At the r2SCAN level, monoclinic Ba3VO3(BO3) (P2_1) shows an average volume per atom of 16.3 Å³ per atom. At the PBE level, rhombohedral CsPt2S3 (R-3m) shows an average volume per atom of 26.9 Å³ per atom. At the PBE level, hexagonal LiSrP (P6_3/mmc) shows an average volume per atom of 22.3 Å³ per atom. According to HSEsol, monoclinic Al2TeS2 (Cc) has an average volume per atom of 24.5 Å³ per atom.